ZnMgSi₂P₄ (I4̄) was studied in r2SCAN+rVV10, where its modulus of rigidity equals 46 GPa and its tensile modulus equals 118 GPa.

Within r2SCAN+rVV10, Mg₂CaAs₂ (P3̄m1) is found to have a modulus of rigidity of 42 GPa and a tensile modulus of 100 GPa.

Lu3BiO6 (R-3) was studied in r2SCAN, where its modulus of rigidity equals 60 GPa and its tensile modulus equals 160 GPa.

GaPt₅Mn (P4/mmm) was studied in r2SCAN, where its modulus of rigidity equals 76 GPa and its tensile modulus equals 201 GPa.

LaZrSb (I4/mmm) was studied in r2SCAN, where its modulus of rigidity equals 37 GPa and its tensile modulus equals 94 GPa.

Zr₄CaSe₈ (R3̄m) was studied in r2SCAN, where its modulus of rigidity equals 28 GPa and its tensile modulus equals 67 GPa.

Within r2SCAN+rVV10, Al₃GaO₆ (R3̄) is found to have a modulus of rigidity of 147 GPa and a tensile modulus of 371 GPa.

SnMn₂MgO₆ (R3) was studied in r2SCAN+U, where its modulus of rigidity equals 78 GPa and its tensile modulus equals 202 GPa.

Within r2SCAN+rVV10, In24RuAs7Se24 (P1) is found to have a modulus of rigidity of 18 GPa and a tensile modulus of 46 GPa.

Ta₂Zr₂C₃ (R3̄m) was studied in r2SCAN, where its modulus of rigidity equals 170 GPa and its tensile modulus equals 413 GPa.

Within r2SCAN, oP10-CrB₄ is found to have a modulus of rigidity of 280 GPa and a tensile modulus of 632 GPa.

BaPtIn6 (P4/mmm) was studied in r2SCAN, where its modulus of rigidity equals 27 GPa and its tensile modulus equals 69 GPa.